We ran the RPA on parting layers (on PBEsol's orbitals, with r2SCAN+rVV10's spacing and relaxation) on tetragonal BiOCl (space group P4/nmm, tetragonal) and found that its E_exf (RPA) is 22.3 meV Å⁻².